{"compound": "monoclinic Pt2Pd2Ni5(100) surface", "space_group": "No. 12", "system": "slab thickness = 10.4 Å", "method": "hybrid DFT (HSE06)", "work function [eV]": 4.35}
{"compound": "monoclinic Ta4Se7S", "space_group": "No. 8", "method": "rVV10", "volume [Å³/atom]": 22.6}
{"compound": "rhombohedral ZnGa4As4S", "space_group": "No. 160", "method": "hybrid DFT (HSE06)", "volume [Å³/atom]": 22.4}
{"compound": "rhombohedral In3Ga4PAs6", "space_group": "No. 160", "system": "neutral gallium on the indium site (site 1 of 3), vs. pure elements, 42 atoms/cell", "method": "r²SCAN+D4", "formation energy [eV]": -0.34}
{"compound": "W3ReS2Se6", "space_group": "Pm", "method": "HISS", "remark": "doubtful: the cell's symmetry or starting geometry may have kept it from a lower structure", "density of states within about 0.4 eV of the Fermi level [states/eV per atom]": 0.151}
{"compound": "monoclinic Mg3Ag2Ga9", "space_group": "No. 12", "system": "copper on the silver site, 1 out of 4", "method": "hybrid DFT (HSE06)", "density of states within about 0.4 eV of the Fermi level [states/eV per atom]": 0.245}
{"compound": "orthorhombic Mg3PtPd", "space_group": "No. 63", "method": "DFT-PBEsol", "volume [Å³/atom]": 16.5}
{"compound": "Co3NiB4", "space_group": "Cm", "method": "DFT (LDA)", "calculated band gap [eV]": 0.00}
{"compound": "antifluorite Mg2C", "system": "selenium on the magnesium site, 1 out of 32", "method": "HISS", "calculated widest gap near the Fermi level [eV]": 1.469, "calculated gap between filled and empty levels [eV]": 1.469}
{"compound": "hexagonal Zr2RuGa3(10-10) surface", "space_group": "No. 194", "system": "slab thickness = 13.5 Å", "method": "vdW-DF3-opt2", "remark": "doubtful: it includes the strain energy of another functional's geometry", "surface energy [J/m2]": 1.69}
{"compound": "trigonal Pd2Ni2AgIn5(11-20) surface", "space_group": "No. 156", "system": "slab thickness = 6.6 Å", "method": "r²SCAN+rVV10", "work function [eV]": 4.51}
{"compound": "tetragonal LaRuFeP2", "space_group": "No. 119", "system": "lutetium on the lanthanum site, 1 out of 5", "method": "DFT-PBEsol", "density of states within about 0.4 eV of the Fermi level [states/eV per atom]": 0.540}
{"compound": "monoclinic Rb4AuI2Cl", "space_group": "No. 10", "system": "selenium on the chlorine site, 1 out of 4", "method": "hybrid DFT (HSE06)", "substitution energy [eV]": 2.99}
{"compound": "tetragonal Hf5Rh4Zn(110) surface", "space_group": "No. 123", "system": "slab thickness = 9.3 Å", "method": "DFT (r2SCAN)", "surface energy [J/m2]": 1.65}
{"compound": "monoclinic Mg2Cd2TeSe3", "space_group": "No. 5", "method": "DFT-PBEsol", "hole mass (harmonic mean over directions) [m_e]": 0.325, "shear modulus (Hill average) [GPa]": 14.35, "Young's modulus (Hill average) [GPa]": 39.02, "highest zone-centre vibration of the computed cell [cm⁻¹]": 282.5, "energy of mixing from MgCdSe2 and MgCdTe2 in the I-42d structure [meV/atom]": 7.935, "Poisson's ratio (Hill average)": 0.359}
{"compound": "orthorhombic Hf2TaNbO8(010) surface", "space_group": "No. 35", "system": "slab thickness = 10.2 Å", "method": "HSE12s", "calculated band gap [eV]": 0.00}
{"compound": "cubic Li2RhGa", "space_group": "No. 216", "system": "neutral rhodium on the gallium site, vs. pure elements, 32 atoms/cell", "method": "vdW-DF", "remark": "doubtful: it includes the strain energy of another functional's geometry", "formation energy [eV]": 1.24}
{"compound": "cubic V3Ga2N", "space_group": "No. 213", "system": "boron on the nitrogen site, 1 out of 4", "method": "r²SCAN-L", "remark": "doubtful: it includes the strain energy of another functional's geometry", "substitution energy [eV]": 1.69}
{"compound": "Mg2B", "space_group": "P-3m1", "method": "DFT (r2SCAN)", "lattice constant a [Å]": 3.138, "lattice constant c [Å]": 11.08, "density [g/cm³]": 2.087, "mean distance to the nearest neighbour [Å]": 2.462, "mean distance from B to its 3 nearest neighbours [Å]": 1.812}
{"compound": "cubic Zn2TiO4", "space_group": "No. 227", "system": "cadmium on the zinc site, 1 out of 8", "method": "hybrid DFT (HSE06)", "calculated widest gap near the Fermi level [eV]": 4.787, "calculated gap between filled and empty levels [eV]": 4.787, "observed": "undoped Zn2TiO4 (cubic inverse spinel, Fd-3m): optical gap = 3.44 eV (direct Tauc plot, phase assigned within multiphase powder, diffuse reflectance Tauc plot)"}
{"compound": "rhombohedral Hf2Ta2C3(11-20) surface", "space_group": "No. 160", "system": "slab thickness = 8.0 Å", "method": "DFT (r2SCAN)", "surface energy [J/m2]": 3.30}
{"compound": "hexagonal La3CrAl3Ge2(10-10) surface", "space_group": "No. 189", "system": "slab thickness = 6.2 Å", "method": "DFT (r2SCAN)", "mean distance to the nearest neighbour [Å]": 2.818, "distance between the film's outermost nuclei [Å]": 5.213, "shortest distance between two atoms [Å]": 2.687}
{"compound": "MgPt5Al2", "space_group": "I4/mmm", "system": "(100) surface, 8.0 Å film", "method": "hybrid DFT (HSE06)", "density of states within about 0.2 eV of the Fermi level [states/eV per atom]": 0.318}
{"compound": "2H-VS2", "space_group": "P63/mmc", "system": "sheet, 2 layers", "method": "rev-vdW-DF2", "magnetic moment [μB/atom]": 0.28}
{"compound": "tetragonal Ti2Rh", "space_group": "No. 139", "system": "strontium on the rhodium site, 1 out of 9", "method": "DFT (r2SCAN)", "lattice constant a [Å]": 3.107, "lattice constant c [Å]": 9.829, "mean distance from the doped site to its 8 nearest neighbours [Å]": 2.813, "change in volume per atom [%]": 3.986}
{"compound": "monoclinic CuBi3O6(110) surface", "space_group": "No. 10", "system": "slab thickness = 12.6 Å", "method": "vdW-DF3-opt2", "remark": "doubtful: it includes the strain energy of another functional's geometry", "surface energy [J/m2]": 0.57}
{"compound": "tetragonal NpOI", "space_group": "No. 129", "system": "atomically thin sheet, 3-layer stack", "method": "rVV10", "cleavage energy [J/m2]": 0.36}
{"compound": "Fe2Pt", "space_group": "Fd-3m", "system": "Ir substituting for Pt, 1 in 8", "method": "DFT (r2SCAN)", "density of states within about 0.4 eV of the Fermi level [states/eV per atom]": 0.479, "spin polarisation near the Fermi level [%]": -47.94, "largest spin moment on one atom [μB]": 2.865}
{"compound": "rhombohedral Ba3Sr3SnGeO2", "space_group": "No. 166", "method": "MACE-MPA-0 (machine-learned potential)", "remark": "doubtful: the cell and its end members may not have kept one structure", "energy of mixing from Ba3Sr3Sn2O2 and Ba3Sr3Ge2O2 in the R-3m structure [meV/atom]": 2.292}
{"compound": "orthorhombic Mg5ZrTa3", "space_group": "No. 44", "method": "r²SCAN+rVV10", "density of states within about 0.4 eV of the Fermi level [states/eV per atom]": 0.537}
{"compound": "orthorhombic Pd2B", "space_group": "No. 58", "method": "vdW-DF", "density of states within about 0.2 eV of the Fermi level [states/eV per atom]": 0.279}
{"compound": "triclinic SrCaMg4Al4N8", "space_group": "No. 1", "method": "DD-RSH-CAM", "onset of strong absorption (10 per μm) [eV]": 4.848, "reflectance at 589 nm [%]": 13.06, "refractive index at 589 nm": 2.132, "extinction coefficient at 589 nm": 0.000, "refractive index at 193 nm": 2.635, "extinction coefficient at 193 nm": 1.032}